DFT results

According to PBEsol+U, MnSbO₃ in C2/c (spin polarization neglected) has a V/N of 11.2 Å³ per atom.
At the PET-OMAD-S (machine-learned potential) level, PbCd₄Se₅ in Imm2 (+0.75% (010) biaxial strain) shows a total energy per atom referenced to zero strain of 0.426 meV/atom and a direction-averaged in-plane stress σ_ip (positive for tension) of 0.329 GPa.
According to PBE+U, ScNiO₃ in Pnma has a formation energy from the elements of -2.24 eV/atom.
According to DFT-PBE, Zr₄CdAlC₂ in P6̄m2 (+1.5% (0001) biaxial strain) has a V/N of 18.3 Å³ per atom.
According to DFT-PBEsol, CsKAgSbCl6 in P4/nmm has a formation energy from the elements of -1.30 eV/atom.
At the DFT-PBEsol level, MoHfCN in P4/mmm shows a bulk modulus B of 304 GPa.
According to DFT-r2SCAN, ordered Na₀.₅Li₀.₅Pd₃ in C2/m (-1% (001) biaxial strain) has a D(E) averaged from about 0.2 eV below to about 0.2 eV above E_F of 1.097 states/eV per atom, a total energy per atom referenced to zero strain of 1.418 meV/atom and a direction-averaged in-plane stress σ_ip (positive for tension) of -1.445 GPa.
At the DFT-PBEsol level, Bi2FeAlO6 in R3 (remark: not the ground state) shows a largest atomic spin magnetic moment of 3.950 μ_B.
According to GFN1-xTB (tight binding), Ni4Si3Ge in Pm (+1% uniaxial strain along [100]) (remark: doubtful: it relaxed to a cell whose proportions differ from the given one's by over 8%) has a total energy per atom referenced to zero strain of 0.314 meV/atom and a uniaxial stress σ (positive in tension) of 0.795 GPa.
At the DFT-r2SCAN level, MgZn3SSe3 in Pm (+2% biaxial strain in the (001) plane, other dimensions held) shows an effective mass of electrons of 0.15 m_0.
According to DFT-PBE, Ti₄NbN₅ in R3̄m has an a-axis lattice constant of 3.019 Å, a unit-cell parameter c of 37.34 Å, a crystal density of 5.990 g/cc, a mean nearest-neighbour (NN) spacing of 2.131 Å, a minimum first-shell coordination distance d_min of Ti of 2.114 Å and a longest Ti–neighbour distance in the first coordination sphere of 2.131 Å.
According to DFT-PBEsol, B₂NP in R3̄m has a V/N of 7.6 Å³ per atom.
According to DFT-PBE, rock-salt SrTe in Fm-3m has a V/N of 38.0 Å³ per atom.
According to PET-MAD-S 1.6 (machine-learned potential), SnHf₃Se₈ in P4̄ has an elastic stiffness coefficient c44 of 8.83 GPa.
According to DFT-r2SCAN, rock-salt SrS in Fm-3m has an effective mass of electrons of 0.42 m_0.
At the SevenNet-0 (machine-learned potential) level, YGaAl4N6 in P3m1 shows a softest optical mode frequency at q = 0 (negative if unstable) of 42.94 1/cm.